Simulation summary

formula  case  theory  remark  adsorption energy of the reacted state relative to the gas-phase molecule (negative if exothermic) [eV]
SF4 adsorbed on bare monoclinic ZrO2(-111)  coverage 0.75 per nm², reacted: split into SF3 (on O and Zr) and F (on Zr), 1 S-F bond opened  rev-vdW-DF2//r²SCAN+rVV10  not checked against measurements; other products may be lower  -2.66